Computed values

densified glassy SiO2, one CO molecule, bottleneck of the migration path in one cell (ring of 7 Si, 7 O), centred 1.92 Å from the nearest unperturbed host atom, with a shortest contact of 2.35 Å between O and O by r2SCAN+rVV10 (remark: the glass is a bond-switching model) -> hop distance over the barrier 5.9 angstrom, max net atomic shift over the hop (glass atoms only) 0.3 angstrom, activation energy for that single hop out of the shallower well (coarser computational settings) 1.49 eV, ΔE‡ for that one hop from the deeper to the shallower site (coarser settings) 1.98 eV